Computed values

HISS predicts that a regular O atom near the interface of nitrided SiO2 on the polar faces of 4H-SiC (1.5 Å into the amorphous SiO2 from interface 2, the C face, (000-1), of 4H-SiC against nitrided SiO2, total charge +1, reaction: H in a bond of the channel → H on the interface's O) (remark: one path at one site in one model; not checked against measurements) has a forward barrier height of 0.62 eV, an E_TS − E_FS of 1.74 eV and a reaction energy ΔE_r (E_FS − E_IS) of -1.12 eV. r²SCAN+rVV10 gives a 3-atom Re nanocluster on the adsorbate-free NiSi(010) surface (Pnma, b the shortest lattice vector) (lowest-energy configuration found, surface reaction allowed) (remark: may include a change of the surface itself; it reacts with the surface, and a lower structure may well be missing; the thin slab distorts; the surface is metastable, as it has a lower form) a r_min(Re-Re) within the cluster of 2.47 Å, a d_min(Si_surf) of 2.31 Å, a net Bader charge of the cluster of -1.15 e, a Σm_Hirshfeld over the cluster atoms (spin only) of 0.0 μB and an adhesion energy from a single-point free-cluster reference at the supported geometry (positive if bound) of 18.15 eV. rev-vdW-DF2 predicts that Ti on Se's site in free-standing monolayer InSe (remark: the same atoms are lower as another defect; such values missed their lab check) has a (0/-) charge transition level above the VBM of 1.59 eV, a (0/-) charge transition level below the CBM of -0.12 eV and a vacuum-referenced (0/-1) charge transition level of -4.57 eV. RPBE on r²SCAN geometries predicts that vacancy-mediated migration of Rh in Al₃Ni₂ [P3̄m1] (at a Ni lattice site with a paired Ni vacancy, rich limits bounded by the pure elements or by spontaneously forming vacancies, no competing compounds included) (remark: the same calculation in r2SCAN missed its lab check; diffusion in real samples may be far faster) has a Q with thermal equilibrium vacancies (Ni-rich limit) of 4.39 eV and a Q with thermal equilibrium vacancies (Al-rich limit) of 2.90 eV. r²SCAN+rVV10 predicts that one H2 molecule in non-crystalline GeO₂ (static geometry at the minimum-energy site of one simulation cell, centre 3.03 Å from the closest atom of the guest-free glass, closest contact H···O = 2.83 Å) (remark: a learned potential made the glass) has a q_Bader(molecule) of 0.00 e, an intramolecular bond distance of 0.746 Å, a maximum host-atom displacement of 0.06 Å and an E_strain (glass) of 0.00 eV. HSE06 ΔSCF on r²SCAN+rVV10 geometries gives a C atom (in C4H13N2Si; bonded to 3 H and N; C-N 1.45 Å; one of 2 alike) of reacted SiH(NMe2)3 (split into C4H13N2Si (on Ga and N) and C2H6N (on Ga)) on GaN(101̄0) (clean surface) (coverage 1.01 × 10¹⁴ cm⁻²) (remark: not checked against measurements; other products may be lower) a ΔE_B(C 1s) relative to gas-phase 3DMAS (C bound to 3 H and N) of -0.45 eV. DFT-PBEsol predicts that diffusion of the Si self-interstitial along the coincidence interface of tetragonal WSi2(110) with Ta-terminated WC-type TaN(0001) (commensurate 4:9 interface supercell, rotated 0.2°, TaN strained 3.1%/2.3%) (remark: the same calculation in r2SCAN missed its lab check; an idealized interface) has an energy change on moving the defect from bulk WSi₂ to the boundary (negative if energetically favourable) of -2.81 eV. DFT (r2SCAN) predicts that Ar solute at the bcc Mo Σ5 (001) twist grain boundary (solute coverage of one atom per 0.99 nm²) (remark: only its sign was checked against measurements) has a Rice-Wang ΔW_sep per solute, most favorable free-surface site on either side of the fracture (< 0 embrittling) of -6.89 eV and a change in work of separation per area, solute in the most favourable surface site on either side of the fracture of -1.11 J m⁻². hybrid DFT (HSE06) predicts that an interstitial H atom neighboring a S dopant on an O site in α-quartz silica [P3₂21] (total magnetic moment 1 μB for q = +2 and 0 μB for q = +1, metastable configuration at q = +1) (remark: the same atoms are lower as another defect; the pair isn't bound at some charges; such energies were too low in their lab check) has a vertical transition energy for radiative electron capture, initial charge state +2 of 6.37 eV and a vertical optical ionization energy, hole to the valence band, initial charge state +2 of 1.45 eV. r²SCAN+rVV10 predicts that one He atom in non-crystalline CaMgSi₂O₆ (remark: not checked against measurements; a learned potential made the glass) has a solution energy E_sol at the lowest-energy site (gas-phase reference, negative = bound, median over 5 simulation cells) of 0.04 eV and an E_sol + ΔZPE (lowest-energy site, free-gas reference, negative if bound, median of 5 cells) of 0.08 eV. hybrid DFT (HSE06) gives a Ga vacancy near the interface of Al2SiO5 on GaN(0001) (6.1 Å into the GaN from interface 1, the Ga face, (0001), of GaN against Al2SiO5, at a site bonded to 4 N) (remark: one site in one model; a broken-symmetry spin state) a net spin magnetic moment in charge state +1 of 0.00 μB, a nearest N–N spacing across the vacancy for q = +1 of 3.56 Å and a largest atomic Hirshfeld spin population, on N, charge state +1 of 0.76 μB. PBEsol + Kubo-Greenwood predicts that randomly placed Ir atoms on W sites in W [Im-3m] (12.0 per 100 lattice sites, atoms at rest, averaged over directions) has a residual (zero-temperature) resistivity of 51.7 μΩ cm and a residual resistivity per unit defect concentration of 4.3 μΩ cm per % of sites. LC-ωPBE-D3(BJ)/SMD//B3LYP-D4 predicts that the Si(CH₃)(OH)₂-NHSiH₃ + OH⁻ + N(CH₃)₄⁺ reaction (aqueous, Si-N cleavage, SiCN cluster model) (3 more waters included explicitly, 1 mol dm⁻³ etchant with its components already associated, proceeds associatively) (remark: this method missed its lab check) has a Gibbs free energy of the reactant complex relative to the separated reactants at 25 °C of -6.9 kJ mol⁻¹, a ΔG‡(TS1) vs. separated reactants (Si–O formation + H transfer, 25 °C) of 54.4 kJ mol⁻¹, a G(adduct intermediate) − G(separated reactants) at 25 °C of 25.0 kJ mol⁻¹, a Gibbs free energy ΔG at 25 °C of the second transition state, in which the Si–N bond breaks and H is transferred, referenced to infinitely separated reactants of 65.8 kJ mol⁻¹ and a ΔG(separated reactants → product complex) at 25 °C of -39.5 kJ mol⁻¹. PBEsol on r²SCAN geometries gives Ag in solid solution in niobium disilicide (NbSi₂) [P6₂22] (element-rich limits at μ_i = μ_i(pure element) or where a vacancy formation energy reaches zero, other compounds neglected) (remark: not checked against measurements) a Nb-rich equilibrium activation enthalpy of interstitial diffusion, with its most stable site as the zero of energy of 4.35 eV and a Si-rich equilibrium activation enthalpy of interstitial diffusion, with its most stable site as the zero of energy of 3.93 eV. r²SCAN+rVV10 gives one NH3 molecule in BSG (Si₃₀B₈O₇₂, B:Si = 4:15) (remark: not checked against measurements; the glass is a bond-switching model) a solution energy E_sol at the lowest-energy site (gas-phase reference, negative = bound, median over 5 simulation cells) of -1.07 eV and an E_sol + ΔZPE (lowest-energy site, free-gas reference, negative if bound, median of 5 cells) of -0.88 eV. PBEsol (partly with r²SCAN force constants) + T-matrix predicts that an interstitial Mg atom in diamond (carbon) (in the q = -2 charge state) (remark: not checked against measurements; from a small supercell, whose images affect the defect strongly) has a f_res,min from the phonon scattering phase shifts, sharp or broad resonance of 7.8 THz. LAK on r²SCAN geometries predicts that an In atom (with a share of the trapped electrons; neighbours O at 2.06, 2.21, 2.22 and 2.24 Å; nearest metal In at 3.01 Å; 1.94 Å from the defect) at an O vacancy (charge 0; the missing O was bonded to 3 In; nearest metals In at 1.8 Å, In at 1.9 Å, In at 2.4 Å, Zn at 3.0 Å and In at 3.8 Å) in amorphous In-Zn-O with In:Zn = 5:1 (remark: such values missed their lab check, which had only other elements; a learned potential made the glass) has a ¹¹⁵In nuclear quadrupole coupling constant (C_Q) of -136 MHz and an electric field gradient asymmetry parameter of 0.78. DFT (r2SCAN) predicts that Re diffusing interstitially in Nb₄N₃ [I4/mmm] has a net Bader charge of the Re atom in the transition state of -0.79 e, a m_Re at the TS of 0 μB, a transition-state relaxation volume of 25.1 Å³, a closest Re-N contact in the saddle-point configuration of 2.29 Å and a closest Re-Nb contact in the saddle-point configuration of 2.33 Å. r²SCAN with half a core hole gives an O atom (of a hydroxyl; neighbours In at 2.03 Å (which has 4 O), In at 2.17 Å (6 O); H at 0.969 Å; 0.97 Å from the defect) at interstitial H (charge +1; as a hydroxyl; nearest metals In at 2.4 Å, In at 2.4 Å, In at 3.0 Å, Ga at 3.1 Å and Ga at 3.1 Å) in amorphous In-Ga-O with In:Ga = 2:1 (remark: such values missed their lab check; a learned potential made the glass) a chemical shift of the O K absorption edge onset vs. the same atom with the defect absent of 1.52 eV and an O K-edge XANES centroid shift (same atom, with defect minus without) of 1.37 eV. r²SCAN+rVV10 predicts that the band of the antisymmetric Hf-O stretch of O bonded to three Hf (the 2nd highest in wavenumber of 3 such; one mode per cell) at the reacting site after the step O-H* + O-HfCl3* → (O)2HfCl2* + HCl (earlier: HfCl4 binds at O-H and loses Cl as HCl; one surface proton had also moved) on (001) facet of monoclinic HfO₂ hydroxylated to 7.6 bridging OH sites per nm² (1.1 nm² supercell) (remark: the product may have lower forms) has a mean internuclear distance r of the bonds taking part in the stretch of 2.042 Å, a Cartesian IFC between the bonded atoms in the bond direction of 10.9 eV/Å² and a contribution of the assigned motion to the band of 56 %. DD-RSH-CAM gives an interstitial Co atom in alpha-arsenic selenide a closest cobalt–selenium distance, charge state +2 of 2.62 Å, a closest cobalt–selenium distance, charge state +1 of 2.59 Å, a closest cobalt–selenium distance, charge state 0 of 2.41 Å and a closest cobalt–selenium distance, charge state -1 of 2.43 Å. HISS predicts that an interstitial O2 molecule in amorphous Ga-Zn oxide (Ga:Zn = 1:2) (at a site beside a void where it rests at charge 0 as a triplet O2 molecule, with O bonded to no metal, and O bonded to Zn at 2.49 Å, Fermi level at the conduction band minimum, against O2 gas) (remark: a learned potential made the glass; not checked against measurements, and a related check on crystals missed; without dispersion; one site in one model) has a formation energy at charge 0 of 0.41 eV, a formation energy at charge -1 of -0.64 eV and a formation energy at charge -2 of -1.58 eV. r²SCAN-D4/SMD//B3LYP-D4 predicts that the reaction SiF₃-OAl(OH)₂(H₂O) + H₃PO₄ (aqueous Si–O cleavage, Al silicate cluster model) (extra explicit waters: 3, etchant: 1 M, mechanism: associative) (remark: this method missed its lab check; the change with temperature is unreliable; the metal has fewer neighbors than in many solids, so may react far more easily than its film; the metal may hold too few waters; forms with a further bridge, which can be much lower, were left out) has a log10 of the pseudo-first-order Eyring rate constant per bond in s⁻¹ at 80 °C and 1 mol/L etchant of 6.7 and a log10 of the pseudo-first-order Eyring rate constant per bond in s⁻¹ at 160 °C and 1 mol/L etchant of 7.9. hybrid DFT (HSE06) gives a Nb dopant on a Zr site neighboring a Ga dopant on a Zr site in monoclinic zirconium dioxide (charge -1, spin 1/2, about C1 symmetry, nucleus: Ga with 5 O at 1.93 to 2.09 Å, part of the defect, 3.15 Å from the atom with the most spin) a net spin within the atom's Voronoi cell of 0.005 electrons, a PAW-sphere s spin population of the atom of 0.005 electrons and a l = 1 component of the spin population in the atom's PAW sphere of 0.001 electrons. rev-vdW-DF2 predicts that the transition state for S diffusion into Si-terminated CoSi₂(111) (2.0 × 10¹⁴ S atoms/cm², between the preferred adsorption site and the preferred site up to 2.58 Å below the surface) (remark: the saddle leads to a state with a displaced host atom) has a largest atomic displacement in the host lattice of 0.61 Å and a host strain energy E_strain of 1.92 eV. r²SCAN+rVV10 on rev-vdW-DF2 geometries gives an ordered monolayer of the amine C6H7N (R-NH2 → RNH2*, R = phenyl) on uncoated beta-Ga₂O₃(010) (molecular coverage 1.46 nm⁻², 1 per periodic cell) (remark: this kind of calculation missed its lab check; such changes were mostly too negative) a vacuum level shift ΔE_vac on coating, excluding band bending of -1.60 eV. DFT (r2SCAN) predicts that cleavage fracture on a (111) plane decorated with Pt_Ir substitutional defects in iridium (Ir) [Fm3̄m] (3.91 Pt atoms/nm² (1 per 4 primitive surface cells), charge-neutral supercell, cleaved between atomic layers 2.22 Å apart) has a rigid decohesion energy at an opening of 0.25 Å of 0.537 J m⁻², a rigid decohesion energy at an opening of 0.45 Å of 1.297 J m⁻², a rigid decohesion energy at an opening of 0.65 Å of 2.054 J m⁻², a rigid decohesion energy at an opening of 0.9 Å of 2.853 J m⁻², a rigid decohesion energy at an opening of 1.4 Å of 3.871 J m⁻² and a rigid decohesion energy at an opening of 2.2 Å of 4.510 J m⁻². r²SCAN+rVV10 on rescaled rev-vdW-DF2 geometries predicts that Cl migration toward the surface in the Al-terminated γ-TiAl(110) slab (indices of the four-atom cell, 1.5 Cl atoms/nm², from its most stable site 2.15 to 5 Å deep to that up to 2.15 Å deep) (remark: not checked against measurements; the slab may have a lower magnetic state; metastable, as a structure with a displaced host atom lies lower; the saddle leads to a state with a displaced host atom) has an overall activation energy (no ZPE) of 1.57 eV. RPBE on rescaled r²SCAN geometries predicts that an additional He atom in a-MoN (in one cell, at the highest saddle of the easiest endless path, with nearby atoms Mo 1.77, N 1.93, Mo 2.24 Å away, without zero-point energy) (remark: not checked against measurements; for H in metallic glasses such barriers are mostly above the measured ones; a learned potential made the glass) has an apparent activation energy of He permeation per atom, gas-phase reference of 4.13 eV and a diffusion activation energy E_D of 2.80 eV. DFT (r2SCAN) gives layered hexagonal ZnO co-doped with 16.7 cat% Li and 16.7 cat% In, held flat (stress-free, Zn₃₂Li₈In₈O₄₈ SQS supercell, one configuration) (remark: not checked against measurements) an a of 3.477 Å and a c-axis lattice parameter of 4.475 Å. HSE06 (relaxed in HSE06) predicts that interstitial O in amorphous In-Ga-Zn oxide (In:Ga:Zn = 1:2:1) (at a site where it rests at charge 0 as a peroxide ion, with O bonded to Ga at 1.87 Å, Zn at 2.22 Å, and O bonded to Zn at 1.96 Å, In at 2.15 Å) (remark: a learned potential made the glass; not checked against measurements, and a related check on crystals missed; the RPA puts such levels lower in energy; one site in one model; includes a lasting rearrangement of the glass) has a (0/2-) charge transition level below the CBM of 1.19 eV. PBE0-D3(BJ) on r²SCAN+rVV10 geometries gives one NH3 molecule in non-crystalline TiSi₂O₆ (at one cell's bottleneck, in a ring of 3 Ti, 6 Si and 9 O atoms, centred 2.25 Å from the nearest atom of the undisturbed glass, closest contact H to O 1.79 Å) (remark: not checked against measurements; a learned potential made the glass; bonds of the glass change; counted from a lower form of the glass; a lower path may be missing) an overall permeation barrier along the optimal minimum-energy path (MEP) through the glass, referenced to the isolated gas species of 0.35 eV and a migration barrier from the lowest-energy site to the highest saddle point on the most favorable path through the glass of 1.69 eV.